Simulation summary

4H-SiC, Ti at an interstitial site, μ_i = μ_i(pure element) for every species by rev-vdW-DF2 with HSE06 band edges (remark: a lower state may be missing; not checked against measurements) -> formation energy for E_F in the middle of the band gap 5.88 eV, preferred defect charge q with the electron chemical potential at mid-gap 2 e